Computed values

crystal  system  method  remark  core-level C 1s binding energy (from the vacuum level of the adsorbate-free surface, calibrated to one measured line) [eV]
bare monoclinic HfO2(-111)  C atom (in C11H10Co2O5; bonded to 2 C and 2 Co) of the adsorbed product of the step CCTBA → CO* + C11H10Co2O5* (CCTBA dissociates at its Co-C bond), coverage 0.76 per nm²  PBEsol ΔSCF on r2SCAN+rVV10 geometries  its lab check passed, but had no case like this; the product may have lower forms  289.87
OH-terminated α-cristobalite SiO2(101) bearing 4.9 single Si–OH groups per square nanometer  C atom (in C12H29O4Zr; bonded to H, O and 2 C; C-O 1.46 Å, C-C 1.51 Å) of reacted Zr(OiPr)4 (turned into C12H29O4Zr (with H from the slab, on O)), 0.61 nm⁻² coverage  PBEsol ΔSCF on r2SCAN+rVV10 geometries  its lab check passed, but had no case like this; other products may be lower  291.96